Calculated properties

With DFT-HSE06, we obtain for the (1 0 0) facet of SnCd4Se5 (space group I4/mmm, tetragonal) (8.0-Å-thick slab) a calculated smallest direct gap of 1.826 eV.
With DFT-PBEsol, we obtain for K substituting for Sr in SrAu4In (space group F-43m) (25% K) a DOS within ~0.4 eV of EF of 0.500 states/eV per atom.
Calculations on an isolated sheet of TlCaBr3 (space group P2_1/m, monoclinic) (1-layer) with DFT-r2SCAN yield a me* of 1.09 m_e.
With DFT-r2SCAN, we obtain for Pd2Ca6Ge (space group P-62m, hexagonal) a ΔHf of -0.53 eV per atom.
Calculations on the Ni_Fe defect (site 2 of 2) in Fe4Mn3 (space group R3, rhombohedral) (1 out of 20) with DFT-PBEsol (remark: doubtful) yield a substitution energy E_sub of 0.11 eV.
Calculations on Sr8Bi3SbO2 (space group Amm2) with DFT-r2SCAN yield a me* of 0.23 m_e.
Calculations on a neutral Rh vacancy (site 2 of 3) in La2MnRh4Ge3 (space group P-4m2) (30-atom cell) with DFT-r2SCAN (remark: not the ground state) yield a DOS within ~0.4 eV of EF of 0.575 states/eV per atom, a spin polarisation of the electronic states near the Fermi level of -4.60 %, a total magnetic moment per cell of 12.25 μ_B and a largest local magnetic moment (spin contribution) of 4.032 μ_B.
With DFT-r2SCAN, we obtain for O substituting for B in LuFe4B (space group P6/mmm) (1 in 6) a DOS within ~0.4 eV of EF of 0.477 states/eV per atom, a spin polarisation of the electronic states near the Fermi level of -27.54 %, a total magnetic moment per cell of 52.73 μ_B and a largest local magnetic moment (spin contribution) of 2.775 μ_B.
With DFT-PBEsol, we obtain for Al2Ga4P4SbAs (space group Cmmm, orthorhombic) a ΔHf of -0.04 eV per atom.
With r2SCAN+rVV10, we obtain for the Fe_Ir defect (4-fold site) in Ir5Hf3B2 (space group P4/mbm, tetragonal) (1 out of 20) (remark: doubtful) a substitution energy E_sub of 0.60 eV.
With r2SCAN+D3(BJ)-ATM, we obtain for the La_Y defect (next to 3 Ca, 12 Mg and 1 Y) in Y3Mg8Ca (space group P3m1, trigonal) (1 out of 9) a substitution energy E_sub of -0.07 eV.
Calculations on the (1 1 0) facet of BSi2As (space group I-42d, tetragonal) (5.4-Å-thick slab) with DFT-r2SCAN yield a work function Φ of 4.64 eV.
Calculations on the (10-10) facet of Al3IrCa3Si2 (space group P-62m, hexagonal) (17.8-Å-thick slab) with PET-OMAD-S (machine-learned potential) yield a surface energy σ of 1.09 J/m².
Calculations on MnCu4S5 (space group I-4) with DFT-HSE06 yield a magnetic moment per atom of 0.10 μB per atom.
Calculations on the As_Al defect in γ-AlTi (space group P4/mmm, tetragonal) (1 out of 16) with DFT-PBEsol yield a DOS within ~0.4 eV of EF of 0.839 states/eV per atom.
Calculations on Sc6Sb2P (space group P-62m) with DFT-PBEsol yield an incompressibility of 89 GPa.
With DFT-PBEsol, we obtain for Pt3Cu2In (space group Cmmm) a ΔHf of -0.28 eV per atom.
With r2SCAN+SOC, we obtain for Zr substituting for Hf in HfTi5C3 (space group C2/m) (1 in 4) (remark: doubtful: it includes the strain energy of another functional's geometry) a substitution energy E_sub of 0.18 eV.
Calculations on the Se_As defect (site 4 of 5) in ordered In0.875Ga0.125As0.625Sb0.375 (space group Pm, monoclinic) (1 out of 10) with DFT-PBEsol yield a calculated energy gap between occupied and unoccupied states of 0.000 eV.
Calculations on the (1 1 0) facet of Heusler GaCo2Fe (8.0-Å-thick slab) with DFT-HSE06 yield a DOS within ~0.2 eV of EF of 0.249 states/eV per atom and a largest local magnetic moment (spin contribution) of 3.319 μ_B.
With DFT-HSE06, we obtain for α-cristobalite GeO2 a lattice parameter a of 5.095 Å and a lattice parameter c of 7.224 Å. When it is measured, a = 4.99, c = 7.06 Å (α-cristobalite type).
Calculations on an isolated sheet of VTeSe4 (space group C2/m, monoclinic) (layer count 2) with HSEsol yield a largest local magnetic moment (spin contribution) of 1.737 μ_B.
With DFT-r2SCAN, we obtain for the (11-20) facet of Ga2Zn2Ca2Ba (space group R-3m, rhombohedral) (6.8-Å-thick slab) a work function Φ of 3.05 eV.
Calculations on TaTiC2 (space group P4mm, tetragonal) with r2SCAN+rVV10+SOC yield a DOS within ~0.4 eV of EF of 0.271 states/eV per atom.
With DFT-r2SCAN, we obtain for the Cd_Au defect (9-fold site) in Zn6Au4Sr (space group P-6m2, hexagonal) (12.5% Cd doping) a DOS within ~0.4 eV of EF of 0.357 states/eV per atom.
With SevenNet-0 (machine-learned potential), we obtain for the (1 1 0) facet of antifluorite Li2S (4.0-Å-thick slab) a surface energy σ of 0.41 J/m².
Calculations on SnPb4SeTe4 (space group I4mm, tetragonal) with PET-OMat-S (machine-learned potential) yield a ΔHf of -0.41 eV per atom.
Calculations on the Si_B defect in tusionite (MnB2SnO6) (1 out of 8) with HISS yield a calculated max. energy gap near EF of 2.528 eV, a calculated energy gap between occupied and unoccupied states of 1.587 eV, a total magnetic moment per cell of 19 μ_B and a largest local magnetic moment (spin contribution) of 4.473 μ_B.
With DFT-PBEsol, we obtain for the (1 1 0) facet of AgCs5Br4 (space group I4/mmm, tetragonal) (10.8-Å-thick slab) an electron affinity of 1.74 eV.
With DFT-PBEsol, we obtain for Sn3PtRh2La3 (space group P31m, trigonal) a DOS within ~0.4 eV of EF of 0.516 states/eV per atom.
With DFT (LDA), we obtain for the (110) surface of CaLaCuGa (space group F-43m) (12.8 Å film) a work function Φ of 3.27 eV.
With SCAN, we obtain for the (0 1 0) facet of HgCsBrI2 (space group P2_1/m, monoclinic) (16.8-Å-thick slab) an electron affinity of 3.87 eV.